compound & symmetry & case & functional & remark & surface energy γ [J m-2] & experimental value \\
\hline
Rh5Bi8 & P-1 & (101) surface & r²SCAN & - & 0.7 & - \\
Nb$_4$Pt$_4$In$_3$Ga & P$\bar{4}$3m & (3 1 1) surface & PBEsol & may be polar & 2.0 & - \\
GaB$_{31}$N$_{32}$ & P$\bar{4}$3m & (1 1 0) surface & r²SCAN & - & 2.8 & - \\
Sr$_4$ON$_2$ & P2/m & (1 1 1) surface & r²SCAN & - & 0.4 & - \\
Mg4Ir6PtAs6 & Im-3m & (110) surface & r²SCAN & - & 1.0 & - \\
Zr$_3$Fe$_2$Ge$_2$Si & Cmcm & (0 1 0) surface & r²SCAN & - & 1.5 & - \\
La$_3$NiBi & Pnma & (1 0 2) surface, spin-paired calculation & r²SCAN & - & 0.8 & - \\
La$_3$Mg$_3$Ni$_2$Zn & P$\bar{6}$2m & (11$\bar{2}$1) surface, spin-paired calculation & PBEsol & - & 1.0 & - \\
PdCu4AgAu6 & Pmmm & (112) surface & r²SCAN & - & 1.2 & - \\
SrCaOBrCl & C2/m & (1 0 1) surface & r²SCAN & - & 0.3 & - \\
Ba$_4$Cd$_4$Ge$_{19}$ & I$\bar{4}$3m & (1 1 0) surface & r²SCAN & may be polar & 0.7 & - \\
In$_{19}$AlSb$_4$As$_{16}$ & P1 & (1 $\bar{1}$ 3) surface & r²SCAN & - & 0.5 & - \\
YCu$_4$Al$_8$ & I4/mmm & (3 1 0) surface & r²SCAN & - & 1.3 & - \\
barium nitridoborate (Ba$_3$B$_2$N$_4$) & P2$_1$2$_1$2$_1$ & (0 0 1) surface & r²SCAN & may be polar & 0.8 & - \\
Ca$_2$NiSi$_3$ & Fddd & (0 0 1) surface, spin-paired calculation & PBEsol & - & 1.2 & - \\
Rb$_2$Ta$_2$WTeO$_{12}$ & C2/m & (0 1 1) surface & r²SCAN & may be polar & 1.1 & - \\
SrCoGe3 & I4mm & (112) surface, no spin & r²SCAN & - & 1.0 & - \\
Pt$_9$Al & P$\bar{1}$ & (1 2 2) surface & r²SCAN & - & 1.6 & - \\
ramsdellite TiO2 & Pnma & (102) surface & r²SCAN & - & 0.7 & TiO2 (rutile, P42/mnm): mean surface energy = 2.2 J/m² (calorimetry) \\
Ta$_3$AlN & Cmcm & (0 0 1) surface & r²SCAN & - & 2.3 & - \\
BeMo$_2$O$_4$ & Pnma & (0 1 1) surface & r2SCAN+U & - & 1.8 & - \\
RaAg2GeS4 & Ama2 & (211) surface & r2SCAN+rVV10 & - & 0.6 & - \\
nickel metavanadate (NiV$_2$O$_6$) & C2/m & (2 0 $\bar{1}$) surface & r2SCAN+U & - & 0.8 & - \\
Zr$_3$V$_2$Si$_3$C & P6$_3$/mcm & (10$\bar{1}$0) surface & PBEsol & - & 2.2 & - \\
BiIn2O3F3 & P21/c & (011) surface & r²SCAN & - & 0.6 & - \\
Nd$_5$NSe$_4$ & C2/m & (1 3 1) surface & r²SCAN & - & 0.8 & - \\
TiTaFe$_4$Al$_2$ & P4/mmm & (1 1 0) surface & r²SCAN & - & 2.3 & - \\
CaCdBe$_2$F$_8$ & I$\bar{4}$ & (1 0 5) surface & r²SCAN & - & 0.7 & - \\
TiNb$_2$B$_4$ & Immm & (1 4 1) surface & r²SCAN & - & 3.3 & - \\
SrCaTiO$_4$ & P4/nmm & (0 0 1) surface & r²SCAN & - & 0.8 & - \\
PbSnGe$_2$Se$_4$ & Pm & (1 0 0) surface & r²SCAN & - & 0.1 & - \\
Na7O2(PO4) & P21 & (012) surface & r²SCAN & - & 0.6 & - \\